Simulation summary

When PdPt<sub>2</sub>AgO<sub>6</sub> in #65 ((001) plane strained biaxially by +0.8%) is calculated with WC, the calculated VBM–CBM gap is 0.00 eV. When In7P5As2 in I-4m2 is calculated with B1WC (remark: doubtful: the k-mesh, or the interpolation on it, may be too coarse), the calculated VBM–CBM gap is 0.87 eV. When orthorhombic potassium niobate (external pressure of 7.5 GPa) is calculated with mTASK, the calculated VBM–CBM gap is 2.96 eV. When HfIrSi<sub>5</sub> in #123 (same cell size and shape as HfIrGa<sub>5</sub>) is calculated with MS-PBEl, the calculated VBM–CBM gap is 0.00 eV. We ran PBEsol on PbZnSSe in #8 and found that its calculated VBM–CBM gap is 0.87 eV. We ran r²SCAN on Sr3Cd2Sn2 in Immm and found that its calculated VBM–CBM gap is 0.00 eV. When InAlS<sub>3</sub> in #194 ((10-10) plane strained biaxially by +2%) is calculated with HSE06@PBE, the calculated VBM–CBM gap is 2.00 eV. When C5H3I2N in Fmm2 is calculated with DD-PBE0, the calculated VBM–CBM gap is 4.92 eV. We ran PBEsol on Pb<sub>5</sub>Si<sub>8</sub>C in #160 (same cell size and shape as Sn<sub>5</sub>Si<sub>8</sub>C) and found that its calculated VBM–CBM gap is 0.00 eV. We ran TASK on TlGaF6 in R-3 and found that its calculated VBM–CBM gap is 4.57 eV. We ran PBEsol on NiIn4Ag in P4/mmm (+1.5% biaxial strain in the (001) plane, other dimensions held) and found that its calculated VBM–CBM gap is 0.00 eV. When Ba<sub>4</sub>PBiO in #107 is calculated with HSE06, the calculated VBM–CBM gap is 1.15 eV. When Na<sub>3</sub>Cu<sub>3</sub>Sb<sub>2</sub>Se<sub>2</sub>S<sub>6</sub> in #1 is calculated with PBEsol, the calculated VBM–CBM gap is 0.37 eV. We ran sX-LDA on K<sub>5</sub>PtCuO<sub>2</sub> in #123 (same cell size and shape as K<sub>5</sub>PtAuO<sub>2</sub>) and found that its calculated VBM–CBM gap is 0.83 eV. We ran HSE06 on In<sub>2</sub>Ga<sub>3</sub>As<sub>3</sub>Sb<sub>2</sub> in #160 (same cell size and shape as In<sub>2</sub>Ga<sub>3</sub>P<sub>3</sub>Sb<sub>2</sub>) and found that its calculated VBM–CBM gap is 0.00 eV. We ran PBEsol on Na<sub>6</sub>FeS<sub>4</sub> in #186 and found that its calculated VBM–CBM gap is 0.00 eV. When Ge2Sb2Se5 in Cm (+1.5% uniaxial strain along [100]) is calculated with HSE06 (remark: doubtful: the cells may differ in a second way, such as a distortion that only some of them made, so their differences needn't come from the stated change), the calculated VBM–CBM gap is 0.35 eV. We ran MGGAC on BaCa<sub>2</sub>CdSi<sub>2</sub>O<sub>8</sub> in #164 and found that its calculated VBM–CBM gap is 5.21 eV. When Sr<sub>3</sub>SiS in #221 is calculated with HSE06, the calculated VBM–CBM gap is 0.44 eV. When WCo<sub>5</sub>PtAl in #38 is calculated with LDA, the calculated VBM–CBM gap is 0.00 eV. We ran HSE06+D3(BJ) on montroydite (HgO) in Pnma (-2.4% uniaxial strain along [010]) and found that its calculated VBM–CBM gap is 2.09 eV. Experiment gives unstrained HgO (montroydite, Pnma) a band gap of 1.9 eV. When LiCuZnHfS<sub>4</sub> in #16 (uniaxial strain ε = -2% along [010]) is calculated with r²SCAN0, the calculated VBM–CBM gap is 3.41 eV. When Hf<sub>5</sub>CoZn<sub>4</sub> in #123 is calculated with PBEsol+DMFT, the calculated VBM–CBM gap is 0.00 eV. When brookite titanium dioxide (sheared by +3.38% between the [001] and [010] axes) is calculated with HSE06, the calculated VBM–CBM gap is 3.84 eV. In experiments on unstrained TiO2 (brookite, Pbca), the band gap is 3.0 eV.